crystal & case & method & remark & result \\
\hline
amorphous In-Ga-Zn-O (In:Ga:Zn = 1:1:2) & Zn atom (bonded to 5 O at 1.96 to 2.32 Å), quenched sample no. 4, free of defects & r2SCAN meta-GGA & such values missed their lab check; a learned potential made the glass & ⁶⁷Zn quadrupolar coupling constant C_Q -8.1 MHz; electric-field-gradient (EFG) asymmetry η 0.58 \\
a-InZnO (In:Zn = 1:3) & Zn atom (bonded to 4 O; 3.80 Å from the defect) at interstitial H (charge +1; as a hydroxyl; nearest metals Zn at 2.5 Å, Zn at 2.5 Å, Zn at 2.6 Å, Zn at 2.6 Å and Zn at 2.6 Å) & LAK on r²SCAN geometries & such values missed their lab check; a learned potential made the glass; includes a lasting rearrangement of the glass & ⁶⁷Zn quadrupolar coupling constant C_Q -10.2 MHz \\
amorphous InGaZnO$_{4}$ generated with a cooling rate of 270 K/ps & Zn atom (bonded to 4 O; 2.40 Å from the defect) at interstitial H (charge -1; as a hydroxyl; nearest metals Zn at 2.4 Å, Ga at 2.4 Å, Ga at 2.5 Å, In at 2.7 Å and Zn at 2.7 Å) & r2SCAN meta-GGA & such values missed their lab check; a learned potential made the glass; the structure isn't a minimum in HSE06; it may ionize in a larger cell; metals trap two of the electrons, and in HSE06 such forms are almost never as stable as charge +1 & ⁶⁷Zn quadrupolar coupling constant C_Q -14.8 MHz; electric-field-gradient (EFG) asymmetry η 0.86 \\
amorphous In-Ga-Zn-O (In:Ga:Zn = 1:1:4) & Zn atom (bonded to 4 O at 1.94 to 1.99 Å), quenched sample no. 1, free of defects & r²SCAN with semicore states & such values missed their lab check; a learned potential made the glass & ⁶⁷Zn quadrupolar coupling constant C_Q 15.8 MHz \\
amorphous In-Ga-Zn-O (In:Ga:Zn = 2:1:2) & Zn atom (bonded to 3 O; to 4 O without the defect; 3.78 Å from the defect) at an O vacancy holding one H (charge -1; as H on metal; the missing O was bonded to 2 In and 2 Zn; nearest metals Zn at 2.0 Å, In at 2.1 Å, In at 2.3 Å, Zn at 2.4 Å and Ga at 2.7 Å) & LAK on r²SCAN geometries & such values missed their lab check; a learned potential made the glass; it may ionize in a larger cell; metals trap two of the electrons, and in HSE06 such forms are almost never as stable as charge +1 & ⁶⁷Zn quadrupolar coupling constant C_Q -15.1 MHz \\
amorphous In-Ga-Zn-O (In:Ga:Zn = 3:1:1) & Zn atom (bonded to 4 O; 2.78 Å from the defect) at interstitial H (charge +1; as a hydroxyl; nearest metals Ga at 2.4 Å, Zn at 2.7 Å, Zn at 2.8 Å, Zn at 2.9 Å and Ga at 3.0 Å) & LAK on r²SCAN geometries & such values missed their lab check; a learned potential made the glass & ⁶⁷Zn quadrupolar coupling constant C_Q -22.5 MHz \\
a-InZnO (In:Zn = 1:1) & Zn atom (bonded to 4 O at 1.95 to 2.07 Å), quenched sample no. 2, free of defects & HSE06 on r²SCAN geometries & such values missed their lab check; a learned potential made the glass; the sign means little, as η is near 1 & ⁶⁷Zn quadrupolar coupling constant C_Q 17.5 MHz \\
a-InZnO (In:Zn = 1:2) & Zn atom (bonded to 4 O at 1.93 to 2.10 Å), quenched sample no. 2, free of defects & LAK on r²SCAN geometries & such values missed their lab check; a learned potential made the glass; the sign means little, as η is near 1 & ⁶⁷Zn quadrupolar coupling constant C_Q 18.1 MHz \\
amorphous In-Ga-Zn oxide (In:Ga:Zn = 1:3:6) & Zn atom (bonded to 4 O; 3.63 Å from the defect) at an O vacancy (charge 0; the missing O was bonded to 1 In, 2 Ga and 1 Zn; nearest metals Ga at 1.7 Å, Ga at 1.7 Å, Zn at 1.8 Å, In at 2.7 Å and Ga at 3.2 Å) & LAK on r²SCAN geometries & such values missed their lab check; a learned potential made the glass & ⁶⁷Zn quadrupolar coupling constant C_Q 34.1 MHz \\
amorphous In-Ga-Zn-O (In:Ga:Zn = 2:2:1) & Zn atom (bonded to 4 O; 2.60 Å from the defect) at interstitial H (charge +1; as a hydroxyl; nearest metals Zn at 2.3 Å, In at 2.5 Å, Zn at 2.6 Å, In at 2.6 Å and In at 2.8 Å) & LAK on r²SCAN geometries & such values missed their lab check; a learned potential made the glass & ⁶⁷Zn quadrupolar coupling constant C_Q 28.6 MHz \\
amorphous In-Ga-Zn-O (In:Ga:Zn = 2:1:1) & Zn atom (bonded to 4 O; 3.84 Å from the defect) at an O vacancy (charge +2; the missing O was bonded to 1 In, 1 Ga and 2 Zn; nearest metals Zn at 1.9 Å, Ga at 2.0 Å, In at 2.0 Å, Zn at 2.7 Å and Zn at 3.7 Å) & r2SCAN meta-GGA & such values missed their lab check; a learned potential made the glass; includes a lasting rearrangement of the glass & ⁶⁷Zn quadrupolar coupling constant C_Q -12.2 MHz; electric-field-gradient (EFG) asymmetry η 0.62 \\
amorphous In-Ga-Zn-O (In:Ga:Zn = 1:3:2) & Zn atom (bonded to 3 O and 1 H; to 4 O without the defect; 1.77 Å from the defect) at an O vacancy holding one H (charge +1; as H on metal; the missing O was bonded to 2 Ga and 1 Zn; nearest metals Ga at 1.9 Å, Zn at 1.9 Å, Ga at 2.4 Å, Ga at 3.7 Å and Zn at 3.9 Å) & LAK on r²SCAN geometries & such values missed their lab check; a learned potential made the glass & ⁶⁷Zn quadrupolar coupling constant C_Q 12.8 MHz \\
amorphous In-Ga-Zn-O (In:Ga:Zn = 1:2:1) & Zn atom (bonded to 5 O; 3.24 Å from the defect) at interstitial H (charge -1; as H on metal; nearest metals Zn at 1.8 Å, In at 1.9 Å, Zn at 2.8 Å, Ga at 3.0 Å and Zn at 3.2 Å) & r2SCAN meta-GGA & such values missed their lab check; a learned potential made the glass; usually not the lowest form at this charge; includes a lasting rearrangement of the glass & ⁶⁷Zn quadrupolar coupling constant C_Q 18.8 MHz; electric-field-gradient (EFG) asymmetry η 0.83 \\
amorphous In-Zn oxide (In:Zn = 1:5) & Zn atom (bonded to 5 O; 3.85 Å from the defect) at an O vacancy (charge +2; the missing O was bonded to 3 In and 2 Zn; nearest metals In at 2.5 Å, In at 2.5 Å, Zn at 2.5 Å, In at 2.6 Å and Zn at 2.7 Å) & LAK on r²SCAN geometries & such values missed their lab check; a learned potential made the glass & ⁶⁷Zn quadrupolar coupling constant C_Q 28.8 MHz \\
a-InZnO (In:Zn = 2:1) & Zn atom (bonded to 4 O; to 5 O without the defect; 3.92 Å from the defect) at interstitial H (charge -1; as a hydroxyl; nearest metals In at 2.5 Å, In at 2.8 Å, In at 2.8 Å, In at 3.1 Å and In at 3.4 Å) & HSE06 on r²SCAN geometries & such values missed their lab check; a learned potential made the glass; metals trap two of the electrons, and in HSE06 such forms are almost never as stable as charge +1; includes a lasting rearrangement of the glass & ⁶⁷Zn quadrupolar coupling constant C_Q 26.5 MHz \\
amorphous In-Ga-Zn-O (In:Ga:Zn = 4:2:3) & Zn atom (bonded to 4 O; 3.26 Å from the defect) at interstitial H (charge +1; as a hydroxyl; nearest metals Ga at 2.3 Å, Zn at 2.4 Å, Ga at 2.8 Å, In at 3.1 Å and Zn at 3.2 Å) & r2SCAN meta-GGA & such values missed their lab check; a learned potential made the glass & ⁶⁷Zn quadrupolar coupling constant C_Q 50.8 MHz; electric-field-gradient (EFG) asymmetry η 0.29 \\